Calculated properties

Ti2Te (space group P63/mmc) by r2SCAN meta-GGA → B0 98 GPa
AlGaInN3 (space group I4mm) by PET-MAD-S 1.6 (machine-learned potential) → B0 192 GPa
Al2Rh3IrW2 (space group Cmmm) by PET-OMAD-S (machine-learned potential) → B0 246 GPa
PtHfGe (space group Pnma) by DFT (PBEsol) → B0 195 GPa